Relaxed structures from a DFT study of Sn substituting for Al at the Σ5 (310)[001] symmetric tilt grain boundary in CsCl-type IrAl

They can include metastable forms and reference structures, such as a clean host or a free molecule. Learned potentials proposed many of the starting structures, and made any amorphous part.

A slab (77 Al, 78 Ir and 1 Sn atoms), relaxed in r2SCAN with the first 24 atoms held:
156
Lattice="8.9808 0 0 0 9.4666 0 0 0 38.58" pbc="T T F"
Al 1.499 7.913 16.852
Al 4.492 7.913 16.852
Al 7.486 7.913 16.852
Al 1.499 1.309 17.515
Al 4.492 1.309 17.515
Al 7.486 1.309 17.515
Ir 0.002 5.98 17.542
Ir 2.995 5.98 17.542
Ir 5.989 5.98 17.542
Al 1.499 4.112 18.808
Al 4.492 4.112 18.808
Al 7.486 4.112 18.808
Ir 0.002 9.014 18.815
Ir 2.995 9.014 18.815
Ir 5.989 9.014 18.815
Al 1.499 1.297 20.113
Al 4.492 1.297 20.113
Al 7.486 1.297 20.113
Ir 0.002 5.979 20.097
Ir 2.995 5.979 20.097
Ir 5.989 5.979 20.097
Al 1.499 7.908 20.777
Al 4.492 7.908 20.777
Al 7.486 7.908 20.777
Al 1.501 5.066 6.49
Al 4.495 5.066 6.49
Al 7.488 5.066 6.49
Ir 0.006 3.242 7.344
Ir 2.999 3.242 7.344
Ir 5.993 3.242 7.344
Al 1.501 1.298 8.037
Al 4.494 1.298 8.037
Al 7.488 1.298 8.037
Ir 0.004 6.148 8.191
Ir 2.997 6.148 8.191
Ir 5.991 6.148 8.191
Al 1.501 4.261 9.109
Al 4.494 4.261 9.109
Al 7.488 4.261 9.109
Ir 0.002 8.996 9.114
Ir 2.995 8.996 9.114
Ir 5.989 8.996 9.114
Al 1.5 7.114 9.977
Al 4.493 7.114 9.977
Al 7.487 7.114 9.977
Ir 0.004 2.337 10.098
Ir 2.997 2.337 10.098
Ir 5.991 2.337 10.098
Al 1.5 0.414 10.93
Al 4.493 0.414 10.93
Al 7.487 0.414 10.93
Ir 0.003 5.187 11.027
Ir 2.997 5.187 11.027
Ir 5.991 5.187 11.027
Al 1.5 3.264 11.929
Al 4.493 3.264 11.929
Al 7.487 3.264 11.929
Ir 0.003 7.991 11.964
Ir 2.996 7.991 11.964
Ir 5.99 7.991 11.964
Ir 0.003 1.347 12.907
Ir 2.996 1.347 12.907
Ir 5.99 1.347 12.907
Al 1.5 6.108 12.904
Al 4.493 6.108 12.904
Al 7.487 6.108 12.904
Ir 0.003 4.191 13.833
Ir 2.996 4.191 13.833
Ir 5.99 4.191 13.834
Al 1.499 8.907 13.83
Al 4.493 8.907 13.83
Al 7.486 8.907 13.83
Al 1.499 2.3 14.8
Al 4.493 2.3 14.8
Al 7.487 2.3 14.8
Ir 0.002 7.036 14.795
Ir 2.996 7.036 14.795
Ir 5.989 7.036 14.795
Ir 0.002 0.339 15.743
Ir 2.996 0.339 15.743
Ir 5.989 0.339 15.744
Al 1.499 5.124 15.733
Al 4.493 5.124 15.733
Al 7.486 5.124 15.733
Ir 0.003 3.208 16.715
Ir 2.996 3.208 16.715
Ir 5.99 3.208 16.715
Ir 0.001 3.204 20.906
Ir 2.996 3.204 20.906
Ir 5.989 3.203 20.904
Ir 0.002 0.332 21.889
Ir 2.996 0.332 21.889
Ir 5.989 0.332 21.89
Al 1.498 5.122 21.897
Al 4.492 5.122 21.896
Al 7.486 5.121 21.896
Al 1.499 2.297 22.811
Al 4.493 2.297 22.812
Al 7.485 2.296 22.812
Ir 0.002 7.031 22.852
Ir 2.996 7.031 22.852
Ir 5.989 7.031 22.854
Ir 0.002 4.186 23.793
Ir 2.996 4.186 23.793
Ir 5.989 4.185 23.791
Al 1.499 8.892 23.805
Al 4.492 8.893 23.807
Al 7.486 8.893 23.807
Ir 0.002 1.347 24.708
Ir 2.995 1.347 24.708
Ir 5.989 1.346 24.712
Al 1.499 6.1 24.735
Al 4.492 6.1 24.734
Al 7.486 6.1 24.734
Al 1.499 3.263 25.683
Al 4.492 3.262 25.684
Al 7.487 3.262 25.684
Ir 0.003 7.982 25.698
Ir 2.994 7.983 25.698
Ir 5.989 7.985 25.703
Al 1.499 0.423 26.65
Ir 0.001 5.157 26.61
Ir 2.997 5.157 26.611
Ir 5.99 5.152 26.607
Al 4.482 0.422 26.654
Al 7.498 0.422 26.653
Ir 0.004 2.344 27.534
Ir 2.995 2.344 27.534
Ir 5.99 2.339 27.537
Al 4.493 7.044 27.653
Al 7.487 7.045 27.653
Al 1.499 7.05 27.667
Ir 0.003 8.97 28.493
Ir 2.997 8.97 28.492
Ir 5.99 8.972 28.489
Al 1.499 4.272 28.584
Al 4.492 4.282 28.593
Al 7.488 4.282 28.592
Al 1.499 1.402 29.47
Al 4.492 1.412 29.471
Al 7.489 1.412 29.471
Ir 2.998 6.146 29.463
Ir 8.98 6.146 29.461
Ir 5.99 6.163 29.469
Ir 2.999 3.29 30.366
Ir 5.989 3.303 30.368
Ir 8.979 3.291 30.366
Al 4.511 7.954 30.501
Al 7.469 7.954 30.501
Sn 1.499 7.669 31.084
Ir 5.99 0.414 31.248
Ir 0.011 0.43 31.269
Ir 2.989 0.43 31.267
Al 4.492 2.248 32.087
Al 7.488 2.248 32.087
Al 1.5 2.274 32.084

A slab (77 Al, 78 Ir and 1 Sn atoms), relaxed in r2SCAN with the first 24 atoms held:
156
Lattice="8.9808 0 0 0 9.4666 0 0 0 38.58" pbc="T T F"
Al 1.499 7.913 16.852
Al 4.492 7.913 16.852
Al 7.486 7.913 16.852
Al 1.499 1.309 17.515
Al 4.492 1.309 17.515
Al 7.486 1.309 17.515
Ir 0.002 5.98 17.542
Ir 2.995 5.98 17.542
Ir 5.989 5.98 17.542
Al 1.499 4.112 18.808
Al 4.492 4.112 18.808
Al 7.486 4.112 18.808
Ir 0.002 9.014 18.815
Ir 2.995 9.014 18.815
Ir 5.989 9.014 18.815
Al 1.499 1.297 20.113
Al 4.492 1.297 20.113
Al 7.486 1.297 20.113
Ir 0.002 5.979 20.097
Ir 2.995 5.979 20.097
Ir 5.989 5.979 20.097
Al 1.499 7.908 20.777
Al 4.492 7.908 20.777
Al 7.486 7.908 20.777
Al 4.449 5.05 6.533
Al 7.533 5.049 6.533
Ir 5.992 3.246 7.346
Ir 0.048 3.23 7.39
Ir 2.957 3.229 7.391
Al 4.469 1.327 8.045
Al 7.514 1.327 8.043
Al 1.5 1.268 8.072
Ir 0 6.16 8.245
Ir 2.999 6.161 8.243
Ir 5.992 6.159 8.183
Al 1.501 4.313 9.064
Al 4.488 4.263 9.11
Al 7.493 4.263 9.11
Ir 3.002 8.981 9.115
Ir 5.989 8.998 9.102
Ir 8.975 8.982 9.115
Al 1.499 7.115 10.01
Al 4.495 7.099 9.975
Al 7.486 7.1 9.975
Ir 0.007 2.334 10.111
Ir 2.993 2.333 10.111
Ir 5.991 2.339 10.094
Al 1.499 0.409 10.93
Al 4.495 0.415 10.925
Al 7.484 0.415 10.926
Ir 0.006 5.176 11.043
Ir 2.994 5.176 11.043
Ir 5.99 5.184 11.029
Al 1.5 3.263 11.932
Al 4.494 3.261 11.93
Al 7.486 3.261 11.931
Ir 0 7.991 11.969
Ir 2.999 7.991 11.969
Ir 5.99 7.991 11.96
Ir 0.002 1.346 12.907
Ir 2.997 1.346 12.907
Ir 5.989 1.347 12.906
Al 1.499 6.109 12.908
Al 4.494 6.108 12.903
Al 7.485 6.108 12.903
Ir 0.002 4.192 13.836
Ir 2.997 4.192 13.836
Ir 5.99 4.189 13.837
Al 1.499 8.907 13.831
Al 4.495 8.907 13.83
Al 7.484 8.907 13.83
Al 1.499 2.298 14.799
Al 4.493 2.298 14.801
Al 7.487 2.298 14.801
Ir 0.002 7.036 14.796
Ir 2.996 7.036 14.796
Ir 5.989 7.035 14.794
Ir 0.002 0.339 15.743
Ir 2.996 0.339 15.742
Ir 5.989 0.338 15.744
Al 1.499 5.125 15.734
Al 4.493 5.125 15.735
Al 7.486 5.125 15.735
Ir 0.002 3.209 16.712
Ir 2.995 3.209 16.712
Ir 5.989 3.207 16.717
Ir 0.002 3.202 20.904
Ir 2.995 3.203 20.905
Ir 5.989 3.202 20.903
Ir 0.002 0.331 21.89
Ir 2.995 0.331 21.891
Ir 5.989 0.332 21.89
Al 1.498 5.12 21.896
Al 4.492 5.121 21.896
Al 7.486 5.121 21.896
Al 1.499 2.296 22.811
Al 4.491 2.296 22.811
Al 7.487 2.296 22.811
Ir 0.002 7.03 22.856
Ir 2.995 7.03 22.856
Ir 5.989 7.03 22.854
Ir 0.003 4.186 23.795
Ir 2.995 4.185 23.795
Ir 5.989 4.184 23.79
Al 1.499 8.893 23.806
Al 4.492 8.893 23.806
Al 7.487 8.893 23.805
Ir 0.003 1.348 24.714
Ir 2.995 1.348 24.715
Ir 5.989 1.349 24.71
Al 1.499 6.098 24.736
Al 4.494 6.099 24.734
Al 7.485 6.099 24.734
Al 1.499 3.262 25.686
Al 4.491 3.263 25.683
Al 7.488 3.263 25.683
Ir 0.003 7.984 25.705
Ir 2.994 7.983 25.705
Ir 5.989 7.985 25.701
Al 4.494 0.424 26.647
Al 7.485 0.425 26.647
Ir 5.989 5.15 26.609
Ir -0.001 5.159 26.62
Ir 2.998 5.158 26.619
Al 1.5 0.424 26.654
Ir 5.99 2.346 27.537
Ir -0.001 2.342 27.556
Ir 2.999 2.342 27.556
Al 1.5 7.037 27.665
Al 4.505 7.045 27.652
Al 7.475 7.046 27.652
Ir 0.001 8.962 28.499
Ir 3 8.961 28.5
Ir 5.99 8.97 28.495
Al 1.5 4.269 28.565
Al 4.485 4.294 28.602
Al 7.495 4.294 28.602
Al 1.5 1.44 29.479
Al 4.51 1.417 29.463
Al 7.471 1.417 29.463
Ir 0.009 6.17 29.518
Ir 2.991 6.169 29.518
Ir 5.991 6.175 29.479
Ir 0.005 3.35 30.428
Ir 2.995 3.348 30.428
Ir 5.99 3.315 30.369
Al 1.501 8.025 30.532
Al 4.499 7.936 30.572
Al 7.481 7.936 30.57
Ir 3.022 0.447 31.241
Ir 5.991 0.417 31.246
Ir 8.958 0.448 31.241
Sn 1.502 5.291 31.759
Al 1.499 2.169 32.117
Al 4.526 2.25 32.1
Al 7.456 2.25 32.099

A slab (78 Al and 78 Ir atoms), relaxed in r2SCAN with the first 24 atoms held:
156
Lattice="8.9808 0 0 0 9.4666 0 0 0 38.58" pbc="T T F"
Al 1.499 7.913 16.852
Al 4.492 7.913 16.852
Al 7.486 7.913 16.852
Al 1.499 1.309 17.515
Al 4.492 1.309 17.515
Al 7.486 1.309 17.515
Ir 0.002 5.98 17.542
Ir 2.995 5.98 17.542
Ir 5.989 5.98 17.542
Al 1.499 4.112 18.808
Al 4.492 4.112 18.808
Al 7.486 4.112 18.808
Ir 0.002 9.014 18.815
Ir 2.995 9.014 18.815
Ir 5.989 9.014 18.815
Al 1.499 1.297 20.113
Al 4.492 1.297 20.113
Al 7.486 1.297 20.113
Ir 0.002 5.979 20.097
Ir 2.995 5.979 20.097
Ir 5.989 5.979 20.097
Al 1.499 7.908 20.777
Al 4.492 7.908 20.777
Al 7.486 7.908 20.777
Al 4.449 5.047 6.534
Al 7.533 5.046 6.534
Ir 5.992 3.244 7.346
Ir 0.048 3.227 7.391
Ir 2.957 3.226 7.391
Al 4.469 1.324 8.045
Al 7.513 1.323 8.044
Al 1.5 1.265 8.073
Ir 0 6.158 8.245
Ir 3 6.159 8.243
Ir 5.992 6.156 8.182
Al 1.501 4.31 9.064
Al 4.488 4.26 9.11
Al 7.493 4.26 9.11
Ir 3.002 8.978 9.115
Ir 5.989 8.995 9.102
Ir 8.974 8.979 9.115
Al 1.499 7.112 10.01
Al 4.495 7.096 9.975
Al 7.486 7.097 9.975
Ir 0.007 2.332 10.112
Ir 2.993 2.33 10.111
Ir 5.991 2.336 10.094
Al 1.499 0.406 10.93
Al 4.495 0.412 10.925
Al 7.484 0.412 10.926
Ir 0.005 5.174 11.043
Ir 2.994 5.173 11.043
Ir 5.99 5.181 11.028
Al 1.5 3.26 11.933
Al 4.494 3.259 11.93
Al 7.486 3.259 11.931
Ir 0 7.989 11.969
Ir 2.999 7.989 11.969
Ir 5.99 7.988 11.96
Ir 0.002 1.344 12.907
Ir 2.997 1.344 12.907
Ir 5.989 1.345 12.906
Al 1.499 6.107 12.908
Al 4.494 6.106 12.903
Al 7.485 6.106 12.903
Ir 0.002 4.19 13.836
Ir 2.997 4.19 13.836
Ir 5.99 4.187 13.837
Al 1.499 8.905 13.831
Al 4.495 8.905 13.83
Al 7.484 8.905 13.83
Al 1.499 2.297 14.799
Al 4.492 2.296 14.801
Al 7.487 2.296 14.801
Ir 0.002 7.035 14.796
Ir 2.996 7.034 14.796
Ir 5.989 7.033 14.794
Ir 0.002 0.338 15.742
Ir 2.996 0.338 15.742
Ir 5.989 0.337 15.744
Al 1.499 5.124 15.734
Al 4.493 5.124 15.735
Al 7.486 5.124 15.735
Ir 0.002 3.208 16.713
Ir 2.996 3.208 16.713
Ir 5.989 3.207 16.717
Ir 0.003 3.202 20.907
Ir 2.994 3.202 20.907
Ir 5.989 3.202 20.904
Ir 0.002 0.332 21.892
Ir 2.994 0.332 21.892
Ir 5.989 0.332 21.89
Al 1.498 5.12 21.897
Al 4.492 5.12 21.895
Al 7.487 5.12 21.895
Al 1.499 2.296 22.814
Al 4.491 2.296 22.812
Al 7.487 2.296 22.812
Ir 0.003 7.029 22.856
Ir 2.995 7.029 22.857
Ir 5.989 7.03 22.853
Ir 0.004 4.186 23.801
Ir 2.994 4.186 23.801
Ir 5.99 4.183 23.789
Al 1.499 8.893 23.806
Al 4.491 8.894 23.802
Al 7.488 8.894 23.802
Ir 0.004 1.348 24.72
Ir 2.994 1.348 24.72
Ir 5.989 1.347 24.71
Al 1.499 6.098 24.738
Al 4.494 6.098 24.73
Al 7.484 6.098 24.731
Al 1.499 3.26 25.69
Al 4.491 3.26 25.684
Al 7.488 3.26 25.684
Ir 0.002 7.983 25.703
Ir 2.996 7.983 25.703
Ir 5.989 7.986 25.695
Al 4.494 0.423 26.647
Al 7.485 0.423 26.647
Ir 5.989 5.147 26.606
Ir 3.002 5.162 26.63
Ir 8.977 5.162 26.63
Al 1.5 0.421 26.657
Ir 5.99 2.345 27.537
Ir 3.002 2.338 27.566
Ir 8.977 2.338 27.566
Al 4.517 7.048 27.64
Al 7.463 7.049 27.639
Al 1.5 7.044 27.654
Al 1.5 4.25 28.533
Ir 3.001 8.954 28.504
Ir 5.991 8.968 28.495
Ir 8.98 8.955 28.503
Al 4.498 4.293 28.606
Al 7.482 4.293 28.606
Al 1.5 1.42 29.481
Al 4.52 1.401 29.467
Al 7.461 1.402 29.466
Ir 0.005 6.176 29.512
Ir 2.996 6.175 29.515
Ir 5.991 6.184 29.481
Ir 3 3.333 30.427
Ir 5.989 3.306 30.379
Ir 8.98 3.336 30.428
Al 1.499 8.018 30.547
Al 4.499 7.937 30.585
Al 7.482 7.937 30.585
Ir 3.017 0.451 31.249
Ir 8.963 0.452 31.249
Al 1.5 5.132 31.197
Ir 5.99 0.408 31.255
Al 1.5 2.188 32.124
Al 4.53 2.24 32.112
Al 7.451 2.241 32.112
